DFT (LDA) predicts that CrPTe3 (C2/m) (-2% biaxial strain in the (001) plane) has a magnetic moment of 0.55 μ_B/atom.